Calculated properties

compound, symmetry, case, functional, remark, result
CoCu2Al4, R-3m, -, GGA-PBEsol, -, density of states within about 0.4 eV of the Fermi energy 0.481 states/eV per atom; spin polarization around the Fermi energy -13.02 %; largest local spin magnetic moment μ_spin 0.598 Bohr magnetons
TiWSi, Pnma, "neutral antisite Si on the W sublattice (Si(W)), 24-atom simulation cell", r2SCAN-L, -, density of states within about 0.4 eV of the Fermi energy 0.477 states/eV per atom
NiZnAs, F-43m, "In incorporated on the Zn sublattice (In(Zn)), sublattice concentration 1/8", GGA-PBEsol, -, density of states within about 0.4 eV of the Fermi energy 0.385 states/eV per atom
Ti5Fe4Ga, P4/mmm, "neutral Ga vacancy (V(Ga)), 40-atom simulation cell", r²SCAN, -, density of states within about 0.4 eV of the Fermi energy 0.464 states/eV per atom
Mn2TiCrTe6, R3, "Sn incorporated on the Mn sublattice (Sn(Mn)) (next to 6 Te and 1 Ti), sublattice concentration 1/8", DFT-LDA, -, density of states within about 0.4 eV of the Fermi energy 0.620 states/eV per atom; spin polarization around the Fermi energy 2.39 %; net magnetic moment of the simulation cell (spin only) 6.485 Bohr magnetons; largest local spin magnetic moment μ_spin 3.842 Bohr magnetons
V12Al3Sn, Pmmm, "neutral vanadium vacancy (Vac(V)) (site 1 of 5), 32-atom simulation cell", GGA-PBEsol, -, density of states within about 0.4 eV of the Fermi energy 1.250 states/eV per atom
Ta2W2VC5, I4/mmm, "neutral O interstitial, 50-atom cell", r²SCAN, "doubtful: the cells may differ in a second way, such as a distortion that only some of them made, so their differences needn't come from the stated change", density of states within about 0.4 eV of the Fermi energy 0.408 states/eV per atom
Y2VIr3, R-3m, "Mo incorporated on the vanadium sublattice (Mo(V)), sublattice concentration 1/4", r2SCAN+SOC, -, density of states within about 0.4 eV of the Fermi energy 0.563 states/eV per atom
LaSc3Al8, Cm, -, GGA-PBEsol, -, density of states within about 0.4 eV of the Fermi energy 0.593 states/eV per atom
MgRhPtAl, F-43m, -, r²SCAN, -, density of states within about 0.4 eV of the Fermi energy 0.382 states/eV per atom
Ba3AlO, Pm-3m, -, r²SCAN, -, density of states within about 0.4 eV of the Fermi energy 0.780 states/eV per atom
Au4InSn2, Pbam, "Hg substituting for In, 1 in 4", HSE, doubtful, density of states within about 0.4 eV of the Fermi energy 0.258 states/eV per atom